1. trigonal NaNiIO6 (P312): r²SCAN + SOC (remark: The holes are so heavy that they may hop rather than move in bands, which the calculation assumes) undoped conductivity over relaxation time (a, 900 K) 0.00032 ×10¹⁸ per Ω m s, undoped conductivity over relaxation time (c, 900 K) 0.00018 ×10¹⁸ per Ω m s
2. monoclinic Sr3Si2As4 (C2/c), at a temperature of 300 K: r²SCAN+rVV10 cubic forces at classical thermal displacements percent of harmonic 19, four phonon percent of heat carrying phonons scattering 8, tunnelling percent of conductivity 6